Q: What does PET-OMat-S (machine-learned potential) give for a neutral Ir vacancy (site 2 of 3) in Ir5CoAl6 in Cmmm (36-atom cell, from the pure elements)?
A: The formation enthalpy is 1.72 eV.

Q: What does r2SCAN+rVV10 give for a neutral Ge-on-Si antisite defect (site 2 of 2) in ordered Ge0.5Si2.5N4 in I-4, tetragonal (relative to the pure elements, supercell of 28 atoms) (remark: doubtful: it includes the strain energy of another functional's geometry)?
A: The formation enthalpy is 2.42 eV.